r²SCAN predicts that TaTi2Mo5 (Fmmm) has an electronic density of states near the Fermi level (within about 0.4 eV) of 0.940 states/eV per atom.

r²SCAN gives a Cd-for-Ir substitution (CdIr) in IrAl3 (P63/mmc, No. 194) (25% Cd substitution) (remark: doubtful: the cells may differ in a second way, such as a distortion that only some of them made, so their differences needn't come from the stated change) a ⟨d_NN⟩ (dopant site, 11-fold coordination) of 3.244 Å.

HSE predicts that a P-for-Sb substitution (P_Sb) in V6GeSb (Pm-3, No. 200) (1/4 substitution) (remark: doubtful: the cell isn't fully relaxed) has a ΔE_sub of -1.87 eV.

BEEF-vdW gives a Sb-for-Sn substitution (SbSn) (next to 4 S and 2 Se) in HfSnS2Se2 (C2/m, No. 12) (1/4 substitution) (remark: doubtful: the moment doesn't fit the electron count, so bands are partly filled on this k-mesh) a net spin magnetization integrated over the cell of 0.558 Bohr magnetons and a maximum local spin moment of 0.075 Bohr magnetons.

r²SCAN predicts that a (11-20)-oriented surface of Co3Ni (R-3m, No. 166) (4.9-Å-thick slab) has a vacuum work function of 4.45 eV.

OFR2 predicts that a (110)-oriented surface of TiRhCoZn (F-43m, No. 216) (8.3-Å-thick slab) (remark: doubtful: it includes the strain energy of another functional's geometry) has an E_surf of 2.29 J/m2.

HSE predicts that a neutral missing Mo atom (VMo) (3-fold site) in Zr2Mo2C3 (R3m, No. 160) (simulation box of 28 atoms) has an electronic density of states near the Fermi level (within about 0.4 eV) of 0.399 states/eV per atom.

HSE predicts that neutral Ti on the Hf site (TiHf) in ordered Hf0.5Ti0.5N (P63/mmc, No. 194) (32-atom cell, chemical potentials of the pure elements) (remark: doubtful: it includes the strain energy of another functional's geometry) has a defect formation energy of 0.20 eV.